Computed values

r2SCAN gives AlBi₃Ga₃P (Pmm2) an elastic Debye temperature of 228.7 K.